compound  space group  theory  formation energy [eV/atom]
HfRuAl2  F-43m  r2SCAN  -0.56
Nb3MoC2N2  Pmm2  r2SCAN  -0.73
Rb2I2Br3Cl  R3m  PET-MAD-S 1.6 (machine-learned potential)  -1.23
rhombohedral Mg2RhAl3  R-3m, #166  r2SCAN  -0.46
Ga5P4Sb  R3m  r2SCAN+rVV10  -0.40
SrMgAlNbO6  F-43m  HSE06  -2.83
Hf2GaBi3  P-4m2  PET-OMat-S (machine-learned potential)  -0.12
AlInSe2  Cm  HSE06  -0.70
PbBe2ZnSe4  Pm  PET-MAD-S 1.6 (machine-learned potential)  -0.67
cubic MoRu  Pm-3m, #221  LDA  0.37
rhombohedral NaLaSn2O6  R3, #146  SevenNet-l3i5 (machine-learned potential)  -2.10
Pb2GeTe2F2  P-4m2  r2SCAN  -1.13